Calculations on an O atom (bonded to 2 Ga and 1 Zn at 1.84 to 1.97 Å) in amorphous InGaZnO_x (In/Ga/Zn molar ratio 1/3/6) (non-defective cell, melt-quench realization 3) with r2SCAN with semicore states (remark: such values missed their lab check; a learned potential made the glass) yield a ¹⁷O C_Q of 5.35 MHz.
With r2SCAN, we obtain for an O atom (bonded to 2 In, 1 Ga and 1 Zn; to 1 In, 1 Ga and 1 Zn without the defect; 3.89 Å from the defect) at an O vacancy (charge +2; the missing O was bonded to 2 Ga and 1 Zn; nearest metals Ga at 2.1 Å, Zn at 2.2 Å, Ga at 2.6 Å, Zn at 3.0 Å and In at 3.2 Å) in amorphous InGaZnO4 (remark: such values missed their lab check; a learned potential made the glass) a ¹⁷O C_Q of -3.83 MHz and an EFG asymmetry parameter η of 0.76.
Calculations on an O atom (bonded to 2 In and 2 Zn at 1.92 to 2.22 Å) in amorphous InGaZnO_x (In/Ga/Zn molar ratio 1/1/2) (non-defective cell, melt-quench realization 5) with HSE06 on r2SCAN geometries (remark: such values missed their lab check; a learned potential made the glass) yield a ¹⁷O C_Q of -2.35 MHz.
With HSE06 on r2SCAN geometries, we obtain for an O atom (bonded to 3 In and 1 Zn; 3.89 Å from the defect) at an O vacancy holding two H (charge +2; as one H on metal and a hydroxyl; the missing O was bonded to 1 In and 3 Zn; nearest metals Zn at 1.8 Å, In at 2.0 Å, Zn at 2.4 Å, Zn at 2.4 Å and In at 3.6 Å) in amorphous InGaZnO_x (In/Ga/Zn molar ratio 5/1/6) (remark: such values missed their lab check; a learned potential made the glass; includes a lasting rearrangement of the glass) a ¹⁷O C_Q of 2.83 MHz.
With r2SCAN with semicore states, we obtain for an O atom (bonded to 3 In at 2.08 to 2.26 Å) in non-crystalline In-Ga oxide of metal composition In:Ga = 2:1 (non-defective cell, melt-quench realization 2) (remark: such values missed their lab check; a learned potential made the glass) a ¹⁷O C_Q of 5.22 MHz.
With r2SCAN, we obtain for an O atom (bonded to 2 In and 1 Zn; 3.51 Å from the defect) at an O vacancy (charge 0; the missing O was bonded to 3 In and 1 Zn; nearest metals Zn at 1.8 Å, In at 2.1 Å, In at 2.6 Å, In at 2.7 Å and Ga at 3.1 Å) in amorphous In-Ga-Zn oxide (In:Ga:Zn = 4:2:3) (remark: such values missed their lab check; a learned potential made the glass) a ¹⁷O C_Q of 2.20 MHz and an EFG asymmetry parameter η of 0.72.
With HSE06 on r2SCAN geometries, we obtain for an O atom (bonded to 3 In and 1 Zn; 1.73 Å from the defect) at interstitial H (charge -1; as a hydroxyl; nearest metals In at 2.5 Å, In at 2.6 Å, In at 2.7 Å, Zn at 2.8 Å and In at 2.8 Å) in amorphous InGaZnO_x (In/Ga/Zn molar ratio 3/1/1) (remark: such values missed their lab check; a learned potential made the glass; metals trap two of the electrons, and in HSE06 such forms are almost never as stable as charge +1; includes a lasting rearrangement of the glass) a ¹⁷O C_Q of -3.62 MHz.
Calculations on an O atom (bonded to 4 Zn; 3.91 Å from the defect) at interstitial H (charge +1; as a hydroxyl; nearest metals Ga at 2.4 Å, Zn at 2.5 Å, Ga at 2.9 Å, In at 3.0 Å and In at 3.0 Å) in amorphous InGaZnO_x (In/Ga/Zn molar ratio 1/3/2) with LAK on r2SCAN geometries (remark: such values missed their lab check; a learned potential made the glass) yield a ¹⁷O C_Q of -1.42 MHz.
Calculations on an O atom (bonded to 3 Ga; 2.98 Å from the defect) at an O vacancy holding two H (charge +2; as one H on metal and a hydroxyl; the missing O was bonded to 2 Ga and 2 Zn; nearest metals Ga at 1.8 Å, Zn at 2.2 Å, Ga at 2.3 Å, Zn at 2.5 Å and Ga at 3.2 Å) in non-crystalline Ga-Zn oxide of metal composition Ga:Zn = 5:1 with r2SCAN (remark: such values missed their lab check; a learned potential made the glass; the sign means little, as η is near 1) yield a ¹⁷O C_Q of 5.32 MHz and an EFG asymmetry parameter η of 0.96.
Calculations on an O atom (bonded to 4 In; 2.87 Å from the defect) at an O vacancy (charge +2; the missing O was bonded to 3 In and 1 Zn; nearest metals Zn at 2.1 Å, In at 2.4 Å, In at 2.7 Å, In at 2.8 Å and Ga at 3.2 Å) in amorphous InGaZnO_x (In/Ga/Zn molar ratio 4/1/1) with LAK on r2SCAN geometries (remark: such values missed their lab check; a learned potential made the glass; includes a lasting rearrangement of the glass) yield a ¹⁷O C_Q of -2.82 MHz.
With LAK on r2SCAN geometries, we obtain for an O atom (bonded to 2 In, 1 Ga and 1 Zn at 1.82 to 2.37 Å) in amorphous InGaZnO_x (In/Ga/Zn molar ratio 2/2/1) (non-defective cell, melt-quench realization 2) (remark: such values missed their lab check; a learned potential made the glass) a ¹⁷O C_Q of 2.59 MHz.
Calculations on an O atom (bonded to 3 In at 2.11 to 2.19 Å) in amorphous In2O3 (non-defective cell, melt-quench realization 2) with r2SCAN with semicore states (remark: such values missed their lab check; a learned potential made the glass) yield a ¹⁷O C_Q of 4.17 MHz.